Simulation summary

Calculations on ScZnAlO₄ (R3m, no. 160) (+1% biaxial strain in the (0001) plane) with r²SCAN yield a computed smallest direct gap of 3.844 eV. Calculations on LiMg₂ (P6₃/mmc, no. 194) (+2% uniaxial strain along [0001], other dimensions held) with PBE yield a mean distance to the nearest neighbour of 3.110 Å, a shortest distance from Li to its first shell of neighbours of 3.110 Å and a longest distance from Li to its first shell of neighbours of 3.151 Å. Calculations on Cd₂Sc₂InGaO₈ (C2/m, no. 12) (-3% biaxial strain in the (010) plane, other dimensions held) with PBE yield a hole mass (harmonic mean over directions) of 1.461 m_e, an energy relative to the unstrained cell of 25.85 meV/atom and a mean in-plane stress, positive in tension of -10.60 GPa. With PET-OMat-S (machine-learned potential), we obtain for La₂MgIn₉ (P-3m1, no. 164) (+1.5% biaxial strain in the (0001) plane) a volume of 27.4 Å³ per atom. With GFN1-xTB (tight binding), we obtain for In₂Ga₃AsN₄ (P1, no. 1) (+0.8% uniaxial strain along [001]) a volume of 15.9 Å³ per atom. With PBE, we obtain for InB4Ge (Pmmm) (on the lattice of CdB4Ge) a mean distance to the nearest neighbour of 2.074 Å and a mean distance from the In site to its 12 nearest neighbours of 2.662 Å. Calculations on ordered W₀.₁₂₅Mo₀.₈₇₅N (Cm, no. 8) (+3% biaxial strain in the (010) plane, other dimensions held) with r²SCAN yield a density of states within about 0.4 eV of the Fermi level of 0.380 states/eV per atom, an energy relative to the unstrained cell of 45.94 meV/atom and a mean in-plane stress, positive in tension of 22.58 GPa. With r²SCAN, we obtain for BiAlO₃ (R3m, no. 160) a volume of 11.2 Å³ per atom.